First-principles data

Task: estimate the MACE-MPA-0 (machine-learned potential) result for CsAu₃Se₂ in P3̄m1, no. 164.
Answer: elastic tensor component C44 4.89 GPa, ν_H 0.314, longitudinal sound velocity v_l (polycrystalline) 1.253 km/s, aggregate shear-wave velocity V_S 0.653 km/s and elastic Debye temperature θ_D 67.17 K

Q: What does MACE-MPA-0 (machine-learned potential) give for ZrHf3Si4 in Pmm2 (at 3 GPa)?
A: The atomic volume is 17.4 Å³/atom.

Task: estimate the GGA-PBE result for WCu in P4/nmm, no. 129 (constrained to the TiCu lattice).
Answer: electronic density of states near the Fermi level (within about 0.2 eV) 0.655 states/eV per atom and ⟨v_F⟩ 3.604 10⁵ m/s

Task: estimate the LDA (VWN) result for Cr₂SeTe in P4mm, no. 99.
Answer: net magnetization 0.10 μB per atom

Q: What does HSE06@PBE give for MgZnO2 in P-4m2 (+5.4% shear strain between [100] and [001])?
A: The calculated band gap is 3.78 eV.
Measurements on Mg0.5Zn0.5O (alloy) find a band gap of 4.5 eV (film, metastable solid solution).

Q: What does PET-OMat-S (machine-learned potential) give for an ultrathin sheet of Cu₂WS₄ (+2% in-plane uniaxial strain perpendicular to the shortest lattice vector)?
A: The strain energy is 2.708 meV/atom and the uniaxial membrane stress (negative in compression) is 1.010 N/m.

Q: What does GGA-PBE give for 2H-ScCuO₂?
A: The static dielectric constant ε_0 is 14.1.

Q: What does PBE+D3(BJ) give for BiSb₃Se₃Te₃ in R3m, no. 160 (under uniaxial strain of -0.8% in the [100] direction)?
A: The cell parameter a is 4.155 angstrom, the unit-cell parameter c is 58.29 angstrom, the ρ is 6.788 g/cc, the average nearest-neighbor distance is 2.941 angstrom, the minimum first-shell distance around Se is 2.810 angstrom and the maximum distance from Se to its first-shell neighbors is 3.072 angstrom.